Within ωB97M-V/C-PCM//B3LYP-D4, the oxidation of the Ge–Si bond in SiGe (modeled by the cluster Ge(OH)3-SiH3) by H2O2 combined with HF in aqueous solution (1 mol dm⁻³ preassociated etchant, 3 further water molecules treated explicitly, oxidation in more than one elementary step) (remark: this method missed its lab check; the change with temperature is unreliable; ωB97M-V's barriers for Ge and SiGe are far above those from measured etch rates) is found to have a lg(k/s⁻¹) per bond from Eyring theory at 80 °C and c(preassociated etchant) = 1 mol/L of -0.2. The band of the bend of OH bonded to two Al (mixed with the rock of CH3 bonded to Si; the lower in wavenumber of 2 such; 6 modes per cell) at the reacting site before the step O-SiMe3* + TiCl4 → O-TiCl3* + SiMe3Cl (earlier: SiMe3(NMe2) binds at O-H and loses NMe2 as HNMe2) on OH-terminated α-Al2O3(0001) with 15.3 bridging OH nm⁻² (lateral cell size 1.4 nm²) was studied in r2SCAN+rVV10 (remark: such values missed their lab check in r2SCAN+rVV10), where its position of the band's lowest-lying mode in the harmonic approximation equals 822 cm⁻¹, its harmonic wave number of the uppermost mode in the band equals 912 cm⁻¹, its ν̃_harm (E ⊥ surface) equals 887 cm⁻¹ and its harmonic IR band position for light polarized parallel to the surface equals 869 cm⁻¹. Mn replacing Si in Si2CN4 (Aea2, no. 41) was studied in r2SCAN with HSE06 band edges (remark: a further charge may be stable; this method missed its lab check), where its upper limit of the stable charge-state range equals 1 e and its lowest stable charge state q equals -2 e. Within r2SCAN molecular dynamics, the recoil ejection of HfS from the surface of HfO2(-111) (monoclinic phase), bare surface modified by O → S exchange at 5.3 nm⁻² (outward-normal kick to the whole HfS group incl. shared ligands, 3 Hf-O, 2 Hf-S and 1 S-Hf bonds to the surface, Hf 1.44 Å below the highest atom, 1.31 nm² cell, 0 K) (remark: not checked against measurements) is found to have an outward translational energy of desorbed HfS2 (estimated, 20.07 eV recoil) of 1.02 eV and an outward translational energy of desorbed HfS2 (estimated, 21.22 eV recoil) of 2.3 eV.